When YCo2CmO6 in Pmc21 is calculated with HSE06, the theoretical minimum direct energy gap is 2.71 eV and the bandgap calculated with spin–orbit coupling (SOC) is 2.12 eV.
When Zr6Co2Cu in Immm is calculated with r²SCAN, the Zr–Co nearest-neighbor distance is 2.52 angstrom and the Zr–Cu nearest-neighbor distance is 2.77 angstrom.